DFT results

formula; space group; system; theory; remark; result; expt.
fcc Au(1 1 1); -; 21.2 Å film; SevenNet-0 (machine-learned potential); -; surface formation energy 0.71 J/m^2; Au (Fm-3m): mean surface energy = 1.4 J/m² (solid-vapor)
tetragonal ZrO2(1 0 0); -; 5.3 Å film; DFT-PBEsol; doubtful: it includes the strain energy of another functional's geometry; surface formation energy 1.80 J/m^2; ZrO2 (tetragonal, P42/nmc): mean surface energy = 0.9 J/m² (nanostructure, surface enthalpy, nanocrystalline samples, area from XRD crystallite size, oxide melt solution calorimetry)
InGaO3; R-3; (0001) surface, 14.3 Å film; WC; -; electron affinity 4.64 eV; -
orthorhombic IrAgCo(1 0 0); Imm2, no. 44; 4.0 Å film; DFT-PBE; -; magnetic moment per atom 0.90 Bohr magnetons per atom; -
HfS2; -; 2D form; DFT-PBEsol; -; E_vac − E_VBM 6.90 eV; -
BaCuF4; Cmc21; -; HSEsol; doubtful; computed largest Eg near the Fermi energy 2.989 eV; -
calcite-type FeBO3; -; neutral B antisite on the Fe site, 40-atom cell; DFT (r2SCAN); -; "total spin magnetic moment of the cell 5 μ_B; maximum atom-resolved spin moment 3.927 μ_B"; -
monoclinic SnZrS4; P2/m, no. 10; 2D form, 1 layer; PBE+D3(BJ); -; me* 0.36 m_0; -